## BeCd3Te4 [P-43m], substitutional Ga on the Cd site, 1 in 12
HSE results
remark: doubtful: it includes the strain energy of another functional's geometry
energy of substitution: 1.40 eV